First-principles data

SnCdPbTe3 (Imm2), (100) surface, 4.4 Å film
functional: r2SCAN
average nearest-neighbor distance ⟨dNN⟩: 2.859 Å
film thickness (nucleus to nucleus): 2.666 Å
minimum nearest-neighbour distance: 2.758 Å

Zr3HfMg2N6 (C2/m), (010) surface, 14.3 Å film
functional: r2SCAN
average nearest-neighbor distance ⟨dNN⟩: 2.179 Å
film thickness (nucleus to nucleus): 12.64 Å
minimum nearest-neighbour distance: 2.104 Å

ordered W0.6Mo0.4 (Fmmm), (010) surface, 4.5 Å film
functional: r2SCAN
average nearest-neighbor distance ⟨dNN⟩: 2.587 Å
film thickness (nucleus to nucleus): 2.083 Å
minimum nearest-neighbour distance: 2.560 Å

Cu6Ba2P3 (P-62m), (10-10) surface, 6.7 Å film
functional: r2SCAN
average nearest-neighbor distance ⟨dNN⟩: 2.455 Å
film thickness (nucleus to nucleus): 4.459 Å
minimum nearest-neighbour distance: 2.251 Å

AlCu3Pt4 (C2/m), (100) surface, 3.9 Å film
functional: r2SCAN
average nearest-neighbor distance ⟨dNN⟩: 2.539 Å
film thickness (nucleus to nucleus): 2.533 Å
minimum nearest-neighbour distance: 2.498 Å

NiPtFe2 (I-4m2), (100) surface, 5.5 Å film
functional: PBEsol
average nearest-neighbor distance ⟨dNN⟩: 2.487 Å
film thickness (nucleus to nucleus): 3.591 Å
minimum nearest-neighbour distance: 2.439 Å

SrSiV2O8 (P-3), (10-10) surface, 9.2 Å film
functional: PBEsol
average nearest-neighbor distance ⟨dNN⟩: 1.733 Å
film thickness (nucleus to nucleus): 11.25 Å
minimum nearest-neighbour distance: 1.576 Å

MoNi2 (I4/mmm), (001) surface, 16.1 Å film
functional: r2SCAN
average nearest-neighbor distance ⟨dNN⟩: 2.525 Å
film thickness (nucleus to nucleus): 14.37 Å
minimum nearest-neighbour distance: 2.471 Å

PdSe2 (palladium diselenide), (11-20)-oriented film, about 8 Å thick, with Pt for the outermost Pd
functional: PBEsol
average nearest-neighbor distance ⟨dNN⟩: 2.462 Å
thickness between the outermost atoms: 5.925 Å
dNN between a substituted site and the rest of the film: 2.430 Å

BaZrO3 (barium zirconium oxide) (R-3c), (10-10) surface, 3.4 Å film
functional: HSE06
average nearest-neighbor distance ⟨dNN⟩: 2.037 Å
film thickness (nucleus to nucleus): 3.978 Å
minimum nearest-neighbour distance: 1.864 Å

Ga2Ca2Sr (I4/mmm), (100) surface, 12.1 Å film
functional: r2SCAN
average nearest-neighbor distance ⟨dNN⟩: 2.884 Å
film thickness (nucleus to nucleus): 10.55 Å
minimum nearest-neighbour distance: 2.337 Å

Zr4In2N (I41/amd), (110) surface, 7.8 Å film
functional: r2SCAN
average nearest-neighbor distance ⟨dNN⟩: 2.446 Å
film thickness (nucleus to nucleus): 6.259 Å
minimum nearest-neighbour distance: 2.094 Å